1. S-doped Σ11(332)[11̄0] symmetric tilt grain boundary in bcc Mo, interstitial solute, areal density 4.3 nm⁻²: r2SCAN meta-GGA closest S-Mo approach 2.28 Å, S solute Bader net charge -1.15 e, change in grain boundary normal expansion with respect to the clean boundary 0.37 Å